Calculated properties

We ran HSE06 on Mo3Ru4Zn (R-3m) and found that its volume is 14.2 Å^3/atom.
We ran r2SCAN+SOC on Tl2NiCl5 (#107) and found that its net spin moment is 0.12 Bohr magnetons per atom.
When PbPo (F-43m) is calculated with PBEsol (remark: doubtful: the gap is so narrow that the bands may be crossed or inverted), the computed bandgap energy is 0.12 eV.
We ran PBEsol+DMFT on FePt3Pd12 (#123) and found that its maximum PM-phase persistent d-shell moment is 3.095 Bohr magnetons and its largest instantaneous d-electron local moment is 3.200 Bohr magnetons.
When ordered In0.6Ga0.4P0.2As0.8 (#8) is calculated with B1WC, the computed direct band gap is 0.725 eV.
When Sc4ZrN5 (#87) (-0.5% equibiaxial strain in (100)) is calculated with PET-MAD-S 1.6 (machine-learned potential), the volume is 11.4 Å^3/atom.
When CsRbLiSb (#11) is calculated with mBEEF, the volume is 42.0 Å^3/atom.
When LuScCu2O2Se2 (#99) is calculated with TASK, the effective mass of electrons is 1.44 m0.
When chromium diphosphide (#194) is calculated with PET-OMat-S (machine-learned potential), the bulk modulus B0 is 127 GPa.
We ran PBEsol+DMFT on Lu2VNiO6 (#148) (at the lattice parameters of La2VNiO6) and found that its maximum PM-phase persistent d-shell moment is 1.874 Bohr magnetons and its largest instantaneous d-electron local moment is 1.915 Bohr magnetons.
We ran r2SCAN on Sn2CdS3 (#139) (atomic ordering with I4mm symmetry) and found that its cell parameter a is 4.075 Å, its c-axis lattice parameter is 17.17 Å, its calculated density is 5.195 g/cm3 and its mean distance to the closest neighbouring atom is 2.645 Å.
When Mg2ZnGe2O7 (P-421m) is calculated with PBEsol, the effective mass of electrons is 0.31 m0.
When Sc3Mn2Pd (#123) is calculated with PBEsol (remark: doubtful), the c-axis lattice parameter is 9.286 Å.
When wolframite indium orthoniobate is calculated with r2SCAN, the computed bandgap energy is 3.75 eV.
We ran PBEsol on PbRuO3 (#62) (at p = 6 GPa) and found that its volume is 11.7 Å^3/atom.
When MgLa2CoO6 (#148) (uniaxial [0001] strain of -0.8%) is calculated with PBEsol+DMFT, the maximum PM-phase persistent d-shell moment is 0.979 Bohr magnetons and the largest instantaneous d-electron local moment is 1.528 Bohr magnetons.
When CsGeO6Cl (#149) (uniaxial [11-20] strain of -0.8%) is calculated with r2SCAN+D3(BJ), the effective mass of electrons is 0.72 m0.
We ran HSE06+D3 on C2H6N10O2 (#2) (+1% equibiaxial strain in (001)) and found that its computed bandgap energy is 4.71 eV.
We ran r2SCAN on Zr3FeSe6 (#148) and found that its DOS within ~0.2 eV of EF is 0.543 states/eV per atom, its spin polarization near the Fermi level is -38.93 % and its largest atomic spin magnetic moment is 3.262 Bohr magnetons.
When SrAu2Ga2 (#70) is calculated with LDA, the DOS within ~0.2 eV of EF is 0.484 states/eV per atom.
We ran HSE06 on LaIr2Zn2 (#139) and found that its DOS within ~0.2 eV of EF is 0.310 states/eV per atom, its Hill shear modulus is 35.78 GPa, its modulus of elasticity (Hill average) is 97.42 GPa, its stiffness matrix element C11 is 182.1 GPa, its stiffness matrix element C12 is 79.76 GPa and its stiffness matrix element C13 is 85.52 GPa.
We ran PBEsol on AuAgGe4P4 (P2/c) and found that its volume is 18.9 Å^3/atom.
When MgMn2GeO6 (#146) is calculated with HSE06, the largest atomic spin magnetic moment is 4.521 Bohr magnetons.
When Co3Ni3Ge2Si4 (Pm) is calculated with MACE-MPA-0 (machine-learned potential), the volume is 11.9 Å^3/atom.